{"compound": "Nb self-diffusion in bulk bcc Nb", "method": "RPBE", "remark": "the same calculation in r2SCAN missed its lab check", "niobium vacancy formation energy [eV]": 2.64, "Nb self-interstitial atom formation energy [eV]": 3.93}